Within r²SCAN, Ca2YS3 (Immm) is found to have a Ca 3d contribution to N(E_F) in states per eV per Ca atom of 0.28, an Y 4d contribution to N(E_F) in states per eV per Y atom of 0.88 and a S 3p contribution to N(E_F) in states per eV per S atom of 0.043.